DFT results

amorphous indium-gallium oxide (2:1 In:Ga), In atom (bonded to 5 O and 1 H; to 6 O without the defect; 2.30 Å from the defect) at an O vacancy holding two H (charge +2; as one H on metal and a hydroxyl; the missing O was bonded to 2 In and 2 Ga; nearest metals Ga at 1.9 Å, In at 2.2 Å, In at 2.3 Å, Ga at 3.3 Å and Ga at 3.5 Å) by LAK on r2SCAN geometries (remark: such values missed their lab check, which had only other elements; a learned potential made the glass) => ¹¹⁵In quadrupolar coupling constant C_Q 364 MHz
amorphous indium-zinc oxide (5:1 In:Zn), In atom (bonded to 5 O at 2.08 to 2.22 Å), quenched, defect-free, sample ID 7 by r2SCAN (remark: such values missed their lab check, which had only other elements; a learned potential made the glass) => ¹¹⁵In quadrupolar coupling constant C_Q -193 MHz, EFG asymmetry parameter η 0.19
amorphous In2O3, In atom (bonded to 5 O at 2.10 to 2.22 Å), defect-free, quenched sample 6 by HSE06 on r2SCAN geometries (remark: such values missed their lab check, which had only other elements; a learned potential made the glass) => ¹¹⁵In quadrupolar coupling constant C_Q 303 MHz
amorphous indium-zinc oxide (2:1 In:Zn), In atom (bonded to 5 O and 1 H; to 6 O without the defect; 2.15 Å from the defect) at an O vacancy holding one H (charge +1; as H on metal; the missing O was bonded to 3 In; nearest metals In at 2.0 Å, In at 2.3 Å, In at 2.4 Å, In at 3.1 Å and In at 3.2 Å) by LAK on r2SCAN geometries (remark: such values missed their lab check, which had only other elements; a learned potential made the glass; the structure isn't a minimum in HSE06) => ¹¹⁵In quadrupolar coupling constant C_Q -163 MHz
a-InGaZnO (In:Ga:Zn = 3:1:1), In atom (bonded to 6 O; 3.51 Å from the defect) at an O vacancy holding one H (charge -1; as H on metal; the missing O was bonded to 2 In, 1 Ga and 1 Zn; nearest metals Zn at 2.0 Å, Ga at 2.1 Å, In at 2.3 Å, In at 2.5 Å and In at 3.2 Å) by r2SCAN (remark: such values missed their lab check, which had only other elements; a learned potential made the glass; it may ionize in a larger cell; metals trap two of the electrons, and in HSE06 such forms are almost never as stable as charge +1) => ¹¹⁵In quadrupolar coupling constant C_Q 236 MHz, EFG asymmetry parameter η 0.72